DFT (PBE) gives a neutral zirconium-on-hafnium antisite defect in HfZrC$_{2}$ in R-3m (simulation box of 28 atoms) (remark: doubtful) an electronic DOS in a window of about ±0.4 eV centered on the Fermi energy of 0.143 states/eV per atom.

DFT (PBEsol) gives Li$_{7}$Sn$_{2}$ in Cmmm an electronic DOS in a window of about ±0.4 eV centered on the Fermi energy of 0.166 states/eV per atom.

r2SCAN meta-GGA predicts that CoIrNi2Si4 in P21/m has an electronic DOS in a window of about ±0.4 eV centered on the Fermi energy of 0.309 states/eV per atom.

DFT (PBEsol) predicts that CoNi$_{2}$Si$_{6}$ in Fmmm has an electronic DOS in a window of about ±0.4 eV centered on the Fermi energy of 0.164 states/eV per atom.

DFT (PBE) gives LuNi$_{2}$B$_{2}$C in I4/mmm (remark: doubtful) an electronic DOS in a window of about ±0.4 eV centered on the Fermi energy of 0.406 states/eV per atom.

DFT (PBEsol) gives the (10-10) surface of WN in P63mc (7.5 Å film) an electronic DOS in a window of about ±0.4 eV centered on the Fermi energy of 0.574 states/eV per atom.

DFT (PBE) gives N substituting for C in Nb2SC MAX phase in P63/mmc (1 in 8) an electronic DOS in a window of about ±0.4 eV centered on the Fermi energy of 0.462 states/eV per atom.

DFT (PBEsol) predicts that a neutral Ta vacancy in rock-salt TaC in Fm-3m (32-atom cell) has an electronic DOS in a window of about ±0.4 eV centered on the Fermi energy of 0.311 states/eV per atom.

DFT (PBE) predicts that silver at the gold position in TiAu$_{4}$ in C2/m (site fraction 1/24) (remark: doubtful) has an electronic DOS in a window of about ±0.4 eV centered on the Fermi energy of 0.489 states/eV per atom.

revTPSS gives a neutral C interstitial in ReRuB4 in P-6m2 (24-atom cell) an electronic DOS in a window of about ±0.4 eV centered on the Fermi energy of 0.234 states/eV per atom.

r2SCAN meta-GGA gives SiSn in P3m1 an electronic DOS in a window of about ±0.4 eV centered on the Fermi energy of 0.138 states/eV per atom.

r2SCAN meta-GGA predicts that Ni$_{2}$GaAl in Fm-3m has an electronic DOS in a window of about ±0.4 eV centered on the Fermi energy of 0.449 states/eV per atom.

r2SCAN meta-GGA predicts that a neutral yttrium-on-lead antisite defect in YAuPb in F-43m (simulation box of 24 atoms) (remark: doubtful) has an electronic DOS in a window of about ±0.4 eV centered on the Fermi energy of 0.240 states/eV per atom.

optB88-vdW predicts that antimony at the tin position (next to 4 Ge) in Sn$_{3}$CGe$_{2}$ in P3m1 (site fraction 1/12) has an electronic DOS in a window of about ±0.4 eV centered on the Fermi energy of 0.201 states/eV per atom.

GFN1-xTB (tight binding) predicts that C substituting for N (site 2 of 3) in B4N3As in P3m1 (8.33% C) has an electronic DOS in a window of about ±0.4 eV centered on the Fermi energy of 0.027 states/eV per atom.

DFT (PBE) predicts that a neutral aluminum-on-nitrogen antisite defect in inverse perovskite Sc$_{3}$AlN (simulation box of 40 atoms) has an electronic DOS in a window of about ±0.4 eV centered on the Fermi energy of 0.468 states/eV per atom.